orthorhombic GaCsP(1 0 0) surface (space group Immm), 7.7-Å-thick slab; PET-OMAD-S (machine-learned potential); γ$_{surf}$ 0.74 J/m²
trigonal AlYMgGe$_{2}$(11$\bar{2}$0) surface (space group P3m1), 4.2-Å-thick slab; DFT-r2SCAN; γ$_{surf}$ 0.99 J/m²
monoclinic Ta$_{2}$Y$_{2}$C$_{3}$(0 0 1) surface (space group C2/m), 10.9-Å-thick slab; DFT-r2SCAN; γ$_{surf}$ 1.90 J/m²
tetragonal Al$_{4}$PtGe(1 0 1) surface (space group P4/mmm), 3.4-Å-thick slab; DFT-HSE06 (remark: doubtful: it includes the strain energy of another functional's geometry); γ$_{surf}$ 1.01 J/m²
BeGeN2 (space group Pna21), (010) surface, 5.9 Å film; r²SCAN+rVV10; γ$_{surf}$ 2.32 J/m²
tetragonal Al$_{2}$NiTa(1 1 0) surface (space group P4/mmm), 4.0-Å-thick slab; HSE03+SOC (remark: doubtful: it includes the strain energy of another functional's geometry); γ$_{surf}$ 1.94 J/m²
orthorhombic FeMnGe(0 1 0) surface (space group Pmmn), 9.4-Å-thick slab; SevenNet-l3i5 (machine-learned potential); γ$_{surf}$ 1.36 J/m²
hexagonal Hf$_{2}$CSb(11$\bar{2}$0) surface (space group P6$_{3}$/mmc), 6.8-Å-thick slab; r²SCAN+SOC (remark: doubtful: it includes the strain energy of another functional's geometry); γ$_{surf}$ 1.80 J/m²
monoclinic SnZnY$_{2}$(1 0 0) surface (space group P2$_{1}$/m), 11.2-Å-thick slab; SOGGA (remark: doubtful: it includes the strain energy of another functional's geometry); γ$_{surf}$ 1.30 J/m²
orthorhombic YAsO(1 0 0) surface (space group Imm2), 7.8-Å-thick slab; DFT-r2SCAN; γ$_{surf}$ 0.85 J/m²
orthorhombic In$_{2}$Ti(1 0 0) surface (space group Cmmm), 4.2-Å-thick slab; DFT-r2SCAN; γ$_{surf}$ 1.11 J/m²
tetragonal FeNi$_{3}$(1 1 0) surface (space group P4/mmm), 3.5-Å-thick slab; DFT-r2SCAN; γ$_{surf}$ 2.45 J/m²